Computed values

Q: What does r2SCAN+rVV10 give for R-3m Al4C3(0001) on Cm ScAl3N4(010) [wurtzite (11-20)]?
A: The work per unit area to separate the interface into two free surfaces is 1.51 J/m2, the shortest film–substrate distance is 1.90 Å and the interface dipole potential is -0.11 eV.

Task: estimate the r2SCAN+rVV10 result for a film of hexagonal NbSi2(10-10) on tetragonal AlInP2(112) [zincblende (110)] (remark: this method failed a lab check: work of separation).
Answer: work per unit area to separate the interface into two free surfaces 1.90 J/m2

Task: estimate the r2SCAN+rVV10 result for a film of rhombohedral BaSiF6(11-20) on monoclinic Y2GeO5(10-1).
Answer: work per unit area to separate the interface into two free surfaces 0.71 J/m2, shortest film–substrate distance 2.35 Å and interface dipole potential -0.41 eV

Q: What does r2SCAN+rVV10 give for a film of hexagonal Ti2InN(0001) on hexagonal MoTe2(0001) (remark: this method failed a lab check: work of separation)?
A: The work per unit area to separate the interface into two free surfaces is 1.78 J/m2.

Task: estimate the r2SCAN+rVV10 result for CuPd(110) on PtCoO2(01−12).
Answer: reversible work per unit area to separate the interface into two free surfaces 2.32 J/m2, work of adhesion Wad (at most 2γ_metal) 2.32 J/m2, equilibrium wetting angle θeq 79 degrees and metal–substrate distance 1.83 Å

Q: What does r2SCAN+rVV10 give for a film of cubic Ge(110) on tetragonal AlInAs2(100) [zincblende (110)]?
A: The reversible work per unit area to separate the interface into two free surfaces is 1.96 J/m2, the shortest cross-interface distance d_min is 2.47 Å and the interface dipole energy is 0.20 eV.

Task: estimate the r2SCAN+rVV10 result for a film of hexagonal CaIn2P2(0001) on cubic BAs(111)B.
Answer: work per unit area to separate the interface into two free surfaces 1.99 J/m2, shortest film–substrate distance 1.93 Å and interface dipole potential -0.50 eV

Q: What does r2SCAN+rVV10 give for a film of monoclinic Ir4Si5(001) on tetragonal BaHfN2(001) (remark: this method failed a lab check: work of separation)?
A: The work per unit area to separate the interface into two free surfaces is 1.90 J/m2.

Q: What does r2SCAN+rVV10 give for a film of cubic Mo3Ga(110) on cubic ZnSe(110) (remark: this method failed a lab check: work of separation)?
A: The work per unit area to separate the interface into two free surfaces is 2.29 J/m2.

Task: estimate the r2SCAN+rVV10 result for a film of cubic Co2FeAl(110) on tetragonal CaCrO4(101) (remark: this method failed a lab check: work of separation).
Answer: work per unit area to separate the interface into two free surfaces 2.02 J/m2

Q: What does r2SCAN+rVV10 give for a film of cubic YH2(110) on monoclinic As2Te3(001) (remark: this method failed a lab check: work of separation)?
A: The work per unit area to separate the interface into two free surfaces is 1.67 J/m2.

Q: What does r2SCAN+rVV10 give for a film of hexagonal BN(0001) on trigonal BaMg2Bi2(0001)?
A: The work per unit area to separate the interface into two free surfaces is 0.33 J/m2, the shortest film–substrate distance is 2.89 Å and the interface dipole potential is -0.96 eV.

Q: What does r2SCAN+rVV10 give for P-4m2 AlInAs2(001) [zincblende (100)] on Fm-3m GeTe(100)?
A: The work per unit area to separate the interface into two free surfaces is 0.78 J/m2, the shortest film–substrate distance is 2.77 Å and the interface dipole potential is -0.33 eV.

Q: What does r2SCAN+rVV10 give for a film of tetragonal TaO2(110) on tetragonal FePd(100)?
A: The work per unit area to separate the interface into two free surfaces is 1.54 J/m2, the shortest film–substrate distance is 1.94 Å and the interfacial contact potential is 0.52 eV.

Q: What does r2SCAN+rVV10 give for C2/m TaSb2(20-1) on Pm-3m TbZn(110)?
A: The work per unit area to separate the interface into two free surfaces is 2.19 J/m2, the shortest film–substrate distance is 2.88 Å and the interfacial contact potential is 1.22 eV.

Task: estimate the r2SCAN+rVV10 result for a film of cubic RbI(110) on cubic GaN(110).
Answer: work per unit area to separate the interface into two free surfaces 0.38 J/m2, shortest film–substrate distance 2.77 Å and interface dipole potential -1.32 eV